Calculations on L12 Ni$_3$Si (with the lattice vectors of Ni$_3$Ge) with PBEsol yield a mean distance to the nearest neighbour of 2.495 Å and a mean distance from the Si site to its 12 nearest neighbours of 2.495 Å.

With PBEsol, we obtain for AlNi in R-3m (on the lattice of AlCu) a mean distance to the nearest neighbour of 2.581 Å and a mean distance from the Ni site to its 12 nearest neighbours of 2.666 Å.